Calculated properties

crystal & symmetry & system & theory & calculated E$_{gap}$ [eV] \\
\hline
Ag$_6$GeCrS$_8$ & Pm & ε$_{biax}$ = -2% in the (010) plane & PBEsol & 0.21 \\
PtHgIn & P3m1 & P3m1 order with 33% unlike pairs & PBEsol & 0.00 \\
TiZrMg$_2$O$_6$ & Fm$\bar{3}$m & - & PBEsol & 1.18 \\
ZrSi$_5$C$_6$ & P3m1 & - & GFN1-xTB (tight binding) & 0.83 \\
ordered AlSe$_{0.5}$S$_{0.5}$ & - & 2D sheet & HSE06 & 2.87 \\
ZnCdSeTe & P3m1 & under uniaxial strain of -4.5% in the [1$\bar{1}$00] direction & PBE & 0.50 \\
CaSeS & Cc & - & PBE0@PBE & 2.29 \\
CoNi4Si10 & Immm & -3% biaxial strain in the (100) plane & LDA & 0.00 \\
PbSi$_3$O$_8$ & Immm & - & PBE & 2.05 \\
PbRuAs2 & R3m & at 4 GPa & rSCAN & 0.00 \\
ordered Ge$_{0.5}$Si$_{0.5}$O$_2$ & P2$_1$ & ε$_{biax}$ = +1.5% in the (001) plane & PBEsol & 3.93 \\
AlInBN$_3$ & Cm & - & r2SCAN & 2.18 \\